| Compound | Case | Functional | Remark | Result |
|---|---|---|---|---|
| V_O near the a-HfO2/1L-WS2 interface | 6.1 Å into the amorphous HfO2 from interface 1, total charge 0, reaction: the O vacancy + H2 → 2 H on its cations | RPBE | one path at one site in one model; the H2 is bound to the site; not checked against measurements | energy of the initial state relative to the neutral site alone and H2 in the gas 0.63 eV; energy of the transition state relative to the neutral site alone and H2 in the gas 0.72 eV; energy of the final state relative to the neutral site alone and H2 in the gas -0.75 eV |
| V_O near the a-ZrO2/a-Al2O3 interface | 0.6 Å into the amorphous ZrO2 from interface 1, total charge 0, reaction: the O vacancy + H2 → 2 H on its cations | r2SCAN+rVV10 | one path at one site in one model; the H2 is bound to the site; an end point may not be fully relaxed; the start is hardly a minimum; not checked against measurements | energy of the initial state relative to the neutral site alone and H2 in the gas 0.36 eV |
| an O vacancy near the interface of Al2O3 on In-terminated InAs(001) | 0.4 Å into the amorphous Al2O3 from interface 1, the upper cation-terminated (001) face of InAs against Al2O3, total charge 0, reaction: the O vacancy + H2 → 2 H on its cations | r2SCAN meta-GGA | one path at one site in one model; the H2 is bound to the site; an end point may not be fully relaxed; may include a change elsewhere in the stack; the path dips below its start; the reactants have a lower arrangement; not checked against measurements | energy of the initial state relative to the neutral site alone and H2 in the gas 0.47 eV |
| intact Si–O bond close to the SiO2/polar-face 4H-SiC interface in model 4 | 1.4 Å into the amorphous SiO2 from interface 1, the Si face, (0001), of 4H-SiC against SiO2, total charge 0, reaction: Si-O + H2 → Si-H + H-O | r2SCAN meta-GGA | one path at one site in one model; not checked against measurements | energy of the initial state relative to the neutral site alone and H2 in the gas -0.01 eV; energy of the transition state relative to the neutral site alone and H2 in the gas 2.31 eV; energy of the final state relative to the neutral site alone and H2 in the gas 1.42 eV |